LAK on r2SCAN geometries gives a Zn atom (bonded to 4 O; to 5 O without the defect; 2.50 Å from the defect) at an O vacancy (charge 0; the missing O was bonded to 3 In and 2 Zn; nearest metals In at 1.5 Å, In at 2.3 Å, In at 2.4 Å, Zn at 2.4 Å and Zn at 2.5 Å) in amorphous phase of In-Ga-Zn-O with 4:1:1 cation stoichiometry (remark: such values missed their lab check; a learned potential made the glass) a ⁶⁷Zn NQCC (C_Q) of 16.4 MHz.
ωB97M-V//r2SCAN+rVV10 gives the reaction H(g) + SiH2Cl* → SiH2* + HCl(g) (abstraction by a radical) at a surface Si atom on otherwise H-saturated 4H-SiC(0001) (Si-H at a neighbouring site, 0.98 nm² periodic surface cell) (remark: r2SCAN+rVV10 missed its lab check on barriers) an activation energy from the adsorbed state of 0.63 eV, a saddle-point energy relative to the separated reactants of 0.66 eV, a ΔE‡_rev (adsorbed products) of 0.86 eV and an E_a,overall incl. desorption (largest energy increase from any state to a later one) of 0.66 eV.
LDA gives Ba-substituted rocksalt CaO (4 Ba_Ca per 16-f.u. cell) (one special quasirandom structure, stress-free, space group P1, pseudo-cubic axes ordered a ≤ b ≤ c) (remark: not checked against measurements; includes local shifts around the defects) a polar displacement parallel to a averaged over calcium sites of 0.005 Å, an average Ca polar off-centering along b of 0.049 Å, a mean polar displacement Δ_Ca along c of 0.091 Å and a polarization P from ionic displacements and formal charges of 12.8 μC/cm².
r2SCAN+rVV10 gives the reaction GaCl2* → GaCl* + Cl* (decomposition of an adsorbed fragment; the group's Cl moves to a surface Al atom that is three or more bonds from its site, and its Ga atom bonds to a surface N atom that is two bonds from its site) at two bonded surface atoms (Al-H and N-GaCl2) on otherwise bare AlN(10-10) surface (simulation box cross-sectional area: 1.23 nm2) (remark: the surface rearranged as it relaxed) a zero-point correction to the activation barrier (from the start of the path) of -0.02 eV.
HSE06 predicts that C on O's site next to La on Hf's site in HfO2 [Pca21] (charge 0, spin 1/2, on the O site with 4 Hf at a mean 2.18 Å, about C1 symmetry, nucleus: La with 7 O at 2.28 to 2.77 Å and 1 C at 2.58 Å, part of the defect, 2.58 Å from the atom with the most spin) (remark: the electron may be partly the host's own; the isotropic part lacks core polarization) has a ¹³⁹La A-tensor principal component (smallest in magnitude) of -1.26 MHz, an intermediate-magnitude principal value of the HFC tensor A(¹³⁹La) of -21.1 MHz and a largest-magnitude principal value of the HFC tensor A(¹³⁹La) of -26.0 MHz.
DD-PBE0 on HSE06 geometries predicts that a substitutional Al impurity at the La site adjacent to a substitutional Ge impurity at the La site (AlLa–GeLa) in A-lanthana (charge 0, spin 1/2, about C1 symmetry, nucleus: La with 7 O at 2.38 to 2.80 Å, 5.42 Å from the atom with the most spin) (remark: this charge is never the stable one) has a site spin magnetisation (Voronoi-cell integration) of 0.003 electrons.
DD-r2SCAN gives a substitutional C impurity at the Si site adjacent to interstitial Li (C_{Si}–Li_{i}) in alpha-quartz silica [P3_221] (most stable geometry for each charge state) (remark: not checked against measurements) a minimum eigenvalue of the elastic dipole tensor P(q = +1), electron chemical potential at the VBM (positive for a defect that expands the host) of -10.3 eV, a middle principal elastic dipole moment at charge +1, Fermi level at VBM (sign convention: positive expands the crystal) of -6.2 eV and a largest principal value of the elastic dipole tensor in charge state +1 with the Fermi level at the VBM (positive for lattice expansion) of -3.1 eV.
PBEsol ΔSCF on r2SCAN+rVV10 geometries predicts that a surface Mo atom (bonded to H and 10 Mo; level with the adsorbate-free surface's top heavy atom; one of 2 alike) beside reacted SiH2(NHtBu)2 (split into C8H21N2Si (on Mo) and H (on Mo)) on adsorbate-free Mo(110) (adsorbate coverage of 0.65 per nm²) (remark: its lab check passed, but had no case like this; other products may be lower) has a Mo 3d5/2 core-level binding energy relative to E_F (calibrated against one experimental peak) of 227.70 eV and a Mo 3d5/2 CLS relative to the substrate component of -0.19 eV.
r2SCAN+rVV10//rev-vdW-DF2 gives the reaction SiH3Cl* → SiH2Cl* + H* on Si-terminated C54-TiSi2(111) precovered with 15.4 F per nm² (1.36 nm² cell) (remark: the same calculation in rev-vdW-DF2 missed its lab check on clean surfaces' barriers; the layer has a lower arrangement that the search missed; the barrier may be too high, as the path starts above the reactants' lowest state; the surface itself rearranges; counts from the reactant's rearranged layer; the top may be too high, as its layer is in a higher form than the reactant's; may include a further rebuilding of the surface) a saddle-point energy with respect to the gaseous reactant of 1.98 eV.
ωB97M-V/C-PCM//B3LYP-D4 predicts that the aqueous cleavage of the Ge-Si bond of Ge(OH)-Si at a corner of a ten-atom cage cut from silicon and capped with H, as on a (111) face, with Si elsewhere (a cluster model of SiGe) by OH⁻ (3 further explicit waters, etchant at 1 mol/L, associative path) (remark: this method missed its lab check; the change with temperature is unreliable; ωB97M-V's barriers for Ge and SiGe are far above those from measured etch rates) has a per-bond log10 TST rate (rate in s⁻¹) for 1 M etchant at T = 80 °C of -2.3.
DD-PBE0 on HSE06 geometries predicts that a substitutional Ru impurity at the Ti site (RuTi) in rutile titanium dioxide [P4_2/mnm] (charge 0, spin 1, about D2h symmetry, nucleus: O with 3 Ti at 1.91 to 1.99 Å, 5.39 Å from the atom with the most spin, mean of 4 alike) (remark: the sign means little, as η is near 1) has a ¹⁷O quadrupole coupling constant of 1.47 MHz.
rev-vdW-DF2 + harmonic transition-state theory predicts that migration of the H atom from a deeper site toward the Al-terminated (110) surface of Al3Ti (the least strongly bound of 10.0 H/nm² adsorbed atoms (7 per cell), the others staying on the surface, from its preferred site 2.15 to 5 Å below the surface up to its preferred site in the top 2.15 Å, without quantum tunnelling) (remark: not checked against measurements) has a log10 k (k in s⁻¹) at 200 °C of 2.8, a log10 k (k in s⁻¹) at 300 °C of 4.6 and a log10 k (k in s⁻¹) at 400 °C of 5.9.